MgZn$_2$S$_3$ (P31m, trigonal), substitutional Cl on the S site ($\mathrm{Cl_{S}}$) (next to 4 Zn), 1 in 18
functional: WC
calculated largest eigenvalue gap in the neighborhood of the Fermi level: 2.409 eV
calculated energy separation between the highest filled and lowest empty states: 0.000 eV

BaPbF$_6$ (R-3m, rhombohedral), neutral missing F atom ($\mathrm{v_{F}}$), 24-atom cell
functional: HISS
remark: doubtful
calculated largest eigenvalue gap in the neighborhood of the Fermi level: 2.758 eV